Simulation summary

3C-SiC (F-43m), Li on C's site, charge +3, Li relaxed off the site, like an interstitial beside a vacancy | r²SCAN | interatomic distance between Li and the 7th nearest of the silicon atoms neighboring it or its starting position 3.76 angstrom | radial force constant for the 7th shortest Li–Si contact (counting Si atoms neighbouring Li or its unrelaxed site) 0.0 eV/Å²